Computed values

Compound, Case, Theory, Remark, Smallest-magnitude principal value of the HFC tensor A(¹³⁹La) [MHz], ¹³⁹La A-tensor principal component (intermediate in magnitude) [MHz], Largest-magnitude principal value of the ¹³⁹La hyperfine tensor [MHz]
A-type lanthanum(III) oxide, "Cu replacing La (Cu_La), charge +2, spin 1, about C1 symmetry, nucleus: La with 7 O at 2.34 to 2.81 Å, 2.72 Å from the atom with the most spin, mean of 2 alike", HSE06, "a lower, rearranged state exists; the isotropic part lacks core polarization", -5.48, -6.20, -7.77